HSE06 gives a vacancy on the O sublattice in m-ZrO2 (charge -1, spin 1/2, on the O site with 4 Zr at a mean 2.21 Å, about C1 symmetry, nucleus: Zr with 7 O at 2.05 to 2.29 Å, 5.81 Å from the atom with the most spin) (remark: hardly checked against measurements for such a metal; much of the isotropic part may be the PAW potential's error; the isotropic part is numerically unsure by about 3 MHz; the orbital term is left out, and may be large; the isotropic part lacks core polarization) a principal ⁹¹Zr hyperfine value (smallest in size) of -8.89 MHz, a principal ⁹¹Zr hyperfine value (middle in size) of -10.4 MHz and a principal ⁹¹Zr hyperfine value (largest in size) of -10.9 MHz.